DFT-r2SCAN run on monoclinic TiSnF6 (titanium tin fluoride) (C2/c, monoclinic), Mössbauer hyperfine parameters of 119Sn finished: isomer shift against CaSnO3 or SnO2 (Sn) = 4.09 mm/s, quadrupole splitting (Sn) = 0.99 mm/s, field gradient Vzz (Sn) = -11.9 ×10²¹ V/m², field gradient's asymmetry (Sn) = 0.10
DFT-r2SCAN run on monoclinic Sc-Zr-Ag compound Sc2ZrAg6 (C2/m, monoclinic) finished: states at the Fermi level per eV per atom of its element (Sc 3d) = 0.80, states at the Fermi level per eV per atom of its element (Zr 4d) = 1.07, states at the Fermi level per eV per atom of its element (Ag 4d) = 0.049
DFT-r2SCAN run on orthorhombic manganese aluminum (Pmma, orthorhombic) finished: bulk modulus = 93 GPa
r²SCAN+rVV10 run on monoclinic Cs2HfCl2F4 (C2/m, monoclinic) finished: volume = 24 Å³ per atom
r²SCAN+SOC run on triclinic Bi2CuS3 (bismuth copper sulfide) (P-1, triclinic) finished: valence spin splitting = 0.00 meV, valence spin splitting coefficient α = 0.00 eV Å, conduction spin splitting = 0.00 meV, conduction spin splitting coefficient α = 0.00 eV Å
DFT-r2SCAN run on tetragonal BaCdAsF (P4/nmm, tetragonal) finished: bulk over shear modulus = 1.80, longitudinal sound speed = 3.76 km/s, transverse sound speed = 2.13 km/s, mean sound speed = 2.36 km/s, Debye temperature = 246 K, minimum lattice thermal conductivity = 0.54 W/(m K)
r²SCAN+U run on triclinic MgV4O8F4 (P1, triclinic) finished: electrons per atom (filled shells, V 3d) = 2.9, band centre from the valence band top (filled shells, V 3d) = -4.19 eV, electrons per atom (filled shells, O 2p) = 4.8, band centre from the valence band top (filled shells, O 2p) = -3.59 eV, electrons per atom (filled shells, F 2p) = 5.6, band centre from the valence band top (filled shells, F 2p) = -4.28 eV
DFT-r2SCAN run on BaMg3Ag (P21/m) finished: shear modulus = 10.1 GPa, Young's modulus = 27.3 GPa, Poisson ratio = 0.35, density = 3.81 g/cm³, hydrostatic bulk modulus = 29.8 GPa, universal anisotropy index = 3.2
DFT-r2SCAN run on NaAg2US4 (I-4m2) finished: electrons per atom (filled shells, Ag 4d) = 9.8, band centre from the Fermi level (filled shells, Ag 4d) = -3.90 eV, electrons per atom (filled shells, U 6d) = 2.6, electrons per atom (filled shells, U 5f) = 2.9, band centre from the Fermi level (filled shells, U 5f) = -1.63 eV, electrons per atom (filled shells, S 3p) = 4.7
DFT-r2SCAN run on trigonal Ba-Sr-Pt-Ga compound BaSrPt2Ga2 (P-3m1, trigonal) finished: plasma frequency = 4.51 eV, rms Fermi velocity = 6.19 ×10⁵ m/s, resistivity times mean free path = 16.8 ×10⁻¹⁶ Ω m², lowest plasma frequency = 2.69 eV, highest plasma frequency = 5.18 eV, resistivity times mean free path along best axis = 13.4 ×10⁻¹⁶ Ω m²
DFT-HSE06 run on orthorhombic RbHo2Cu3S5 (rubidium holmium copper sulfide) (Cmcm, orthorhombic) (remark: 4f levels left out) finished: calculated band gap = 2.5 eV
DFT-r2SCAN run on monoclinic Sr-Mg-Pt compound Sr3Mg7Pt4 (C2/m, monoclinic) finished: permittivity at 633 nm (ε1) = -11, permittivity at 633 nm (ε2) = 14
r²SCAN+rVV10 run on tetragonal Ba-Zr-Bi compound BaZr2Bi2 (I4/mmm, tetragonal) finished: energy of formation = -0.6 eV per atom
DFT-r2SCAN run on tetragonal Y5CSe4 (I4/m, tetragonal) finished: width of hyperbolic range = 0.00 eV, mean interband ε2 from 800 to 2500 nm = 5.0
DFT-r2SCAN run on Ni4Sb3As (P-6m2) finished: mean Bader charge (Ni) = -0.13 e, mean Bader charge (Sb) = 0.25 e, mean Bader charge (As) = -0.24 e
DFT-r2SCAN run on hexagonal La-Ru-Al-Sn compound La3RuAl3Sn2 (P-62m, hexagonal) finished: resistivity times mean free path along worst axis = 35.2 ×10⁻¹⁶ Ω m²